Calculations on an ultrathin sheet of Sb2STe2 (+1.5% biaxial strain in its plane) with GGA-PBEsol yield an energy relative to the unstrained cell of 3.177 meV/atom and a mean in-plane stress, positive in tension of 1.221 N/m.
With LDA, we obtain for inverse perovskite Sc3AlN a volume of 16 Å³/atom.
Calculations on InAlO3 (P63/mmc) with GGA-PBEsol yield a lattice constant a of 3.256 Å, a lattice constant c of 11.91 Å, a density of 5.767 g/cm³, a mean distance to the nearest neighbour of 1.940 Å, a shortest distance from Al to its first shell of neighbours of 1.880 Å and a longest distance from Al to its first shell of neighbours of 1.884 Å.
Calculations on Pb2ZrHfO6 (Pmm2) (-1% biaxial strain in the (001) plane) with HSE06@PBE yield a calculated smallest direct gap of 3.813 eV.